| Formula | Symmetry | Case | Functional | Remark | Elastic stiffness constant C44 [GPa] | ν_VRH | Polycrystalline longitudinal sound velocity [km/s] | Transverse acoustic velocity vT in polycrystalline form [km/s] | Elastic-constant Debye temperature TD [K] |
|---|---|---|---|---|---|---|---|---|---|
| Al2AsBi | P3m1 | on the lattice of Al2AsSb | DFT-LDA | doubtful | 24.35 | 0.313 | 4.383 | 2.285 | 259.4 |